Calculated properties

Compound  Space group  System  Method  Remark  Lowest stable charge [e]
luzonite Ga<sub>0.75</sub>Al<sub>0.25</sub>As  P-43m  W<sub>i</sub> defect, alloy with an ordered atomic arrangement  HSE06  a lower state may be missing; a further charge may be stable; this method missed its lab check  0.00
cubic lanthanum(III) oxide  Ia-3  F<sub>i</sub> defect  DD-RSH-CAM  a lower state may be missing; this method missed its lab check  -1
ordered Ga<sub>0.75</sub>Al<sub>0.25</sub>P  P-43m  Pt<sub>i</sub> defect, alloy with an ordered atomic arrangement  DD-RSH-CAM  a lower state may be missing; this method missed its lab check  0.00
BiSbTe<sub>3</sub>  P2/m  B<sub>i</sub> defect, alloy with an ordered atomic arrangement  r²SCAN+rVV10 with HSE06 band edges  a lower state may be missing; a further charge may be stable; this method missed its lab check  0.00
ordered ZnSe<sub>0.25</sub>S<sub>0.75</sub>  P-43m  B<sub>Se</sub> defect, alloy with an ordered atomic arrangement  r²SCAN with HSE06 band edges  -  -2
ordered Mg<sub>0.25</sub>Zn<sub>0.75</sub>Se  P-43m  Rh<sub>Mg</sub> defect, alloy with an ordered atomic arrangement  r²SCAN with HSE06 band edges  -  -1
rhombohedral bismuth(III) telluride  R-3m  Co<sub>i</sub> defect  r²SCAN+rVV10 with HSE06 band edges  a lower state may be missing; a further charge may be stable; this method missed its lab check  0.00
GaAl3P4  P-43m  H on P's site, an ordered alloy  r²SCAN with HSE06 band edges  a charge may not be stable  -2
Ge4SeS3  P-1  Mo on Ge's site, an ordered alloy, on the 2i site with 3 S neighbours at a mean 2.44 Å  HSE06  a charge may not be stable  -2
ordered AlSb<sub>0.125</sub>As<sub>0.875</sub>  F-43m  Fe<sub>i</sub> defect, alloy with an ordered atomic arrangement  r²SCAN with HSE06 band edges  a lower state may be missing; a further charge may be stable  0.00